Stillinger-Weber (force field) gives ordered HgS0.25Se0.75 (space group Cm, No. 8) (remark: without LO-TO splitting) a top zone-centre optical mode of 331 cm-1.